formula  symmetry  case  method  result
ZrPd2Cu  I4/mmm  -  MACE-MPA-0 (machine-learned potential)  C44 83.10 GPa; ν_VRH 0.330; isotropic aggregate VP 5.040 km s⁻¹; polycrystalline shear wave velocity 2.542 km s⁻¹; ΘD (elastic) 336.9 K
BaAgAsO4  Cmcm  -  vdW-DF-cx  formation enthalpy -1.67 eV/atom
Zr2CoSi2  C2/m  -1% [100] uniaxial strain  DFT-PBEsol  density of states N(E) averaged over approximately EF ± 0.2 eV 0.694 states/eV per atom; strain energy 0.978 meV/atom; uniaxial stress (tension positive) -2.197 GPa
ordered Mg0.5Hg0.5O  R-3m  -  DFT-PBEsol  electron effective mass 0.41 m_e